With r2SCAN, we obtain for O vacancy with added H near the amorphous Al2O3/amorphous InGaZnO4 interface (2.5 Å into the amorphous InGaZnO4 from interface 2) (remark: one site in one model; a nearby site is lower; a lower state of another sort isn't counted; the passivant doesn't stay bonded at the defect; not checked against measurements) a binding energy with respect to atomic H (positive = exothermic binding), q = +1 → +1 of 3.98 eV. Calculations on W on Ga's site with added H near the interface of amorphous SiO2 on amorphous InGaZnO4 (model 2) (4.0 Å into the amorphous InGaZnO4 from interface 1) with HSE06 (remark: one site in one model; includes a wider rearrangement of the stack; an unsure charge correction; not checked against measurements) yield a dissociation energy for release of a free H atom, EF = E_VBM of a-InGaZnO4 of 4.71 eV, a binding energy of H relative to a free H atom (positive if bound), Fermi level at midgap of amorphous InGaZnO4 of 3.40 eV and a dissociation energy for release of a free H atom, EF = E_CBM of a-InGaZnO4 of 2.09 eV. Calculations on Si-site B complexed with H in the vicinity of the Si(001)–SiO2 interface (3.7 Å into the Si from interface 1) with HSE06 (remark: one site in one model; the passivant doesn't stay bonded at the defect; its depth differs with its charge; not checked against measurements) yield a binding energy with respect to atomic H (positive = exothermic binding), q = -1 → -1 of 1.06 eV. Calculations on a Si vacancy with added H near the interface of HfO2/SiO2 on Si0.75Ge0.25(001) strained to Si (3.1 Å into the Si0.75Ge0.25 from interface 1, the upper (001) face of Si0.75Ge0.25 against SiO2) with HSE06 (remark: one site in one model; the defect moves or rebonds away from this site; an unsure charge correction; not checked against measurements) yield a binding energy with respect to atomic H (positive = exothermic binding), q = -4 → -4 of 2.27 eV, an Eb vs. free H atom (EF = EV of Si0.75Ge0.25, positive when bound) of 2.27 eV, a H binding energy relative to the gas-phase atom (positive when bound, EF midway between the VBM and CBM of Si0.75Ge0.25) of 2.27 eV and a binding energy relative to an isolated H atom with the Fermi level at the conduction band minimum of Si0.75Ge0.25 (positive = bound) of 2.27 eV. With r2SCAN, we obtain for Al on Si's site with added H near the interface of nitrided SiO2 on the polar faces of 4H-SiC (3.1 Å into the 4H-SiC from interface 1, the Si face, (0001), of 4H-SiC against nitrided SiO2) (remark: one site in one model; not checked against measurements) an energy released on capture of an isolated hydrogen atom from vacuum (EF − EV = 0 in 4H-SiC) of 3.02 eV, a BE w.r.t. free H atom (positive = bound, midgap EF in 4H-SiC) of 1.72 eV and a binding energy relative to an isolated H atom with the Fermi level at the conduction band minimum of 4H-SiC (positive = bound) of 0.41 eV. Calculations on a near-interfacial O-DB (backed by 2 Hf, H added) in the amorphous HfO2/1L-WS2 stack (1.2 Å into the amorphous HfO2 from interface 1) with r2SCAN+rVV10 (remark: one site in one model; a lower structure may be missing; not checked against measurements) yield a binding energy with respect to atomic H (positive = exothermic binding), q = 0 → 0 of 4.99 eV, a binding energy (positive if bound) relative to a free H atom (Fermi level at the VBM of monolayer WS2) of 4.77 eV, a binding energy (positive if bound) relative to a free H atom (Fermi level at mid-gap of monolayer WS2) of 3.92 eV and a binding energy (positive if bound) relative to a free H atom (Fermi level at the CBM of monolayer WS2) of 3.06 eV. With r2SCAN, we obtain for O vacancy with added H near the amorphous HfO2/amorphous In3GaZn2O8 interface (1.2 Å into the amorphous In3GaZn2O8 from interface 1) (remark: one site in one model; the defect moves or rebonds away from this site; a lower structure may be missing; the passivant doesn't stay bonded at the defect; a nearby site is lower; a lower state of another sort isn't counted; includes a wider rearrangement of the stack; its depth differs with its charge; not checked against measurements) a dissociation energy for release of a free H atom, EF = E_VBM of a-In3GaZn2O8 of 2.40 eV. With HISS, we obtain for a complex of one oxygen vacancy and one added hydrogen atom near the boundary between an amorphous Al2O3 film and bixbyite-phase In2O3(001) (7.3 Å into the bixbyite In2O3 from interface 1) (remark: one site in one model; the passivant doesn't stay bonded at the defect; not checked against measurements) a binding energy with respect to atomic H (positive = exothermic binding), q = +2 → +2 of 1.76 eV. Calculations on nitrogen on the oxygen site with added hydrogen near the interface of a-HfO2 on a-InGaZn4O7 (6.7 Å into the amorphous InGaZn4O7 from interface 1) with r2SCAN (remark: one site in one model; includes a wider rearrangement of the stack; the passivant doesn't stay bonded at the defect; not checked against measurements) yield a binding energy with respect to atomic H (positive = exothermic binding), q = +1 → +1 of 3.62 eV. With HISS, we obtain for tungsten on the gallium site with added hydrogen near the interface of a-Al2O3 on a-InGa3Zn2O8 (0.6 Å into the amorphous InGa3Zn2O8 from interface 1) (remark: one site in one model; includes a wider rearrangement of the stack; the passivant doesn't stay bonded at the defect; not checked against measurements) a binding energy with respect to atomic H (positive = exothermic binding), q = +3 → +3 of 2.13 eV. Calculations on O vacancy with added H near the amorphous Al2O3/amorphous In3GaZn2O8 interface (0.6 Å into the amorphous In3GaZn2O8 from interface 2) with HSE06 (remark: one site in one model; a lower structure may be missing; not checked against measurements) yield a dissociation energy for release of a free H atom, EF = E_CBM of a-In3GaZn2O8 of 2.71 eV. With HSE06, we obtain for a Si dangling bond (backed by two Si and one O) with added H near the interface of La-doped HfO2/SiO2 on Si(001) (0.4 Å into the Si from interface 4, the lower (001) face of Si against SiO2) (remark: one site in one model; a lower structure may be missing; this method missed its lab check) a binding energy with respect to atomic H (positive = exothermic binding), q = 0 → 0 of 3.65 eV, a binding energy relative to an isolated H atom with the Fermi level at the Si valence band maximum (positive = bound) of 3.39 eV, an E_bind (isolated H atom reference, EF = EV + Eg/2 of Si, > 0 if bound) of 3.65 eV and a hydrogen binding energy referenced to the free atom for a Fermi level at the silicon conduction band edge (positive when bound) of 3.65 eV. With HSE06, we obtain for aluminum on the gallium site with added hydrogen near the interface of a-HfO2 on a-InGa3Zn2O8 (1.1 Å into the amorphous InGa3Zn2O8 from interface 1) (remark: one site in one model; not checked against measurements) a dissociation energy for release of a free H atom, EF = E_VBM of a-InGa3Zn2O8 of 5.85 eV, a binding energy of H relative to a free H atom (positive if bound), Fermi level at midgap of amorphous InGa3Zn2O8 of 4.42 eV and a dissociation energy for release of a free H atom, EF = E_CBM of a-InGa3Zn2O8 of 2.99 eV. Calculations on Al on Zn's site with added H near the interface of amorphous Al2O3 on amorphous InGaZn4O7 (2.3 Å into the amorphous InGaZn4O7 from interface 1) with HSE06 (remark: one site in one model; not checked against measurements) yield a dissociation energy for release of a free H atom, EF = E_VBM of a-InGaZn4O7 of 4.99 eV, a binding energy of H relative to a free H atom (positive if bound), Fermi level at midgap of amorphous InGaZn4O7 of 3.75 eV and a dissociation energy for release of a free H atom, EF = E_CBM of a-InGaZn4O7 of 2.52 eV. With r2SCAN, we obtain for O vacancy with added H near the amorphous HfO2/amorphous In2O3 interface (0.6 Å into the amorphous In2O3 from interface 1) (remark: one site in one model; the passivant doesn't stay bonded at the defect; not checked against measurements) a binding energy with respect to atomic H (positive = exothermic binding), q = +1 → +1 of 4.06 eV. Calculations on a near-interfacial O-DB (backed by 2 Al, H added) in the amorphous Al2O3/1L-MoS2 stack (0.9 Å into the amorphous Al2O3 from interface 2) with r2SCAN+rVV10 (remark: one site in one model; a lower structure may be missing; not checked against measurements) yield a binding energy (positive if bound) relative to a free H atom (Fermi level at the VBM of monolayer MoS2) of 4.38 eV, a binding energy (positive if bound) relative to a free H atom (Fermi level at mid-gap of monolayer MoS2) of 3.51 eV and a binding energy (positive if bound) relative to a free H atom (Fermi level at the CBM of monolayer MoS2) of 2.65 eV. With r2SCAN, we obtain for a Si dangling bond (backed by three O) with added H near the interface of nitrided SiO2 on Si0.75Ge0.25(110) strained to Si (6.1 Å into the amorphous SiO2 from interface 1) (remark: one site in one model; a lower structure may be missing; the same calculation in HSE06 missed its lab check) a binding energy with respect to atomic H (positive = exothermic binding), q = 0 → 0 of 4.22 eV, an Eb vs. free H atom (EF = EV of Si0.75Ge0.25, positive when bound) of 4.22 eV, a H binding energy relative to the gas-phase atom (positive when bound, EF midway between the VBM and CBM of Si0.75Ge0.25) of 4.22 eV and a binding energy relative to an isolated H atom with the Fermi level at the conduction band minimum of Si0.75Ge0.25 (positive = bound) of 4.22 eV. With HSE06, we obtain for O vacancy with added H near the amorphous HfO2/amorphous SiO2 interface (1.2 Å into the amorphous HfO2 from interface 1) (remark: one site in one model; includes a wider rearrangement of the stack; its rebonding leaves an atom further out short of a bond; its depth differs with its charge; not checked against measurements) a dissociation energy for release of a free H atom, EF = E_CBM of a-HfO2 of 3.78 eV.